First-principles data

We ran r²SCAN on rhombohedral TlSnAs2 (space group R-3m) and found that its average volume per atom is 24.5 Å^3/atom.